(100) orthorhombic Co5Ni2Rh surface [Pmmn], 10.1 Å film
functional: vdW-DF2
N(E) within ~0.2 eV of EF: 0.948 states/eV per atom
degree of spin polarisation around EF: -64.14 %
maximum local spin moment: 1.784 μB